Simulation summary

GGA-PBEsol predicts that the (100) NbW2 surface [Fmmm] (6.4 Å slab) has a density of electronic states g(E) within roughly 0.2 eV on either side of the Fermi level of 1.221 states/eV per atom.

WC predicts that a two-dimensional structure of FeSe has a density of electronic states g(E) within roughly 0.4 eV on either side of the Fermi level of 0.742 states/eV per atom.

GGA-PBEsol predicts that Hf4Zr6AlVN12 [C2] has an atomic volume of 11.2 Å^3/atom.

PW91 gives In substituting for Al in NiCuAl [I4mm] (1 in every 9 substituted) (remark: doubtful: it includes the strain energy of another functional's geometry) an energy of substitution of 1.64 eV.

PBE+D3(BJ) gives the (11-20) wurtzite LiCl surface (11.8 Å slab) (remark: doubtful: it includes the strain energy of another functional's geometry) a specific surface energy of 0.34 J/m2.

HSE06@PBE predicts that Zn7S4Se2Te [R3m] has a computed widest band gap in the vicinity of the Fermi level of 1.059 eV and a computed energy of the lowest unoccupied state relative to the highest occupied state of 1.059 eV.

HSE06@PBE gives a (10-10)-oriented film of ZnTe (with a thickness of about 11 Å) an E_vac − E_VBM of 5.63 eV.

HSE06 gives a (010)-oriented film of KO3Cl (t ≈ 11 Å, outermost O atoms replaced with S) an E_vac − E_VBM of 7.06 eV.

GGA-PBEsol predicts that the (010) BiSb3Te6 surface [Cm] (8.5 Å slab) has an E_vac − E_VBM of 4.81 eV.

GGA-PBE predicts that the (11-20) KSbO3 surface [R-3] (10.8 Å slab) (remark: doubtful: it includes the strain energy of another functional's geometry) has a specific surface energy of 0.56 J/m2.

GGA-PBEsol gives the (010) NbWGe2Si2 surface [Cm] (6.6 Å slab) a density of electronic states g(E) within roughly 0.2 eV on either side of the Fermi level of 0.546 states/eV per atom.

GGA-PBE gives a neutral Ni antisite on the Ru site in RuNiAgAl2 [I4mm] (supercell size: 25 atoms) a density of electronic states g(E) within roughly 0.4 eV on either side of the Fermi level of 0.441 states/eV per atom.